Calculated properties

PBEsol gives CuZn2Ga (P4/mmm) a free-carrier plasma energy averaged over all directions of 8.913 eV, a basal-plane Drude plasma energy ħω_p of 9.716 eV, an ωp ∥ c of 7.036 eV, an orientation-averaged ρλ product of 7.773 10⁻¹⁶ Ω m², a basal-plane ρλ of 6.546 10⁻¹⁶ Ω m² and a ρλ along the c-axis of 12.43 10⁻¹⁶ Ω m².

PBEsol predicts that BaSrCd2Zn2 (P-3m1) (in the BaSrAg2Zn2 lattice) has a free-carrier plasma energy averaged over all directions of 4.732 eV, a basal-plane Drude plasma energy ħω_p of 5.229 eV, an ωp ∥ c of 3.534 eV, an orientation-averaged ρλ product of 12.86 10⁻¹⁶ Ω m², a basal-plane ρλ of 10.88 10⁻¹⁶ Ω m² and a ρλ along the c-axis of 20.27 10⁻¹⁶ Ω m².